Computed values

hydroxylated hexagonal La2O3(0001) surface at a coverage of 10.0 OH nm⁻², W atom (in F5W; bonded to 5 F, and to 2 O of the surface) of the adsorbed product of the step O-H* + WF6 → O-WF5* + HF, surface concentration Γ = 0.83 nm⁻² | r2SCAN on r2SCAN+rVV10 geometries (remark: one of several forms of this termination; the surface is metastable, as it has a lower form; the product may have lower forms; a little less sure, as it converged slowly) | Q_Bader of W (final state, incl. core-hole charge): 3.03 e | adsorbate Bader electron gain in the core-hole state (overstates charge transfer): 0.67
aqueous [Pb(C2H3O2)2(H2O)], roughly square pyramidal, singlet, ligand bound by 4 carboxyl O; ligand, in any protonation state: acetate | ωB97M-V/SMD//B3LYP-D4 with no outer waters | Pb IAO atomic charge: 1.27 e | mean intrinsic atomic orbital charge per acetate ligand: -0.69 e | aqua ligand charge (IAO): 0.11 e | most positive IAO partial charge among the hydrogen atoms: 0.424 e